First-principles data

Compound, System, Method, net magnetic moment μ [μB per atom]
L21 Ru2FeSn, "(110) facet, 6.5 Å thick film", DFT (PBEsol), 0.88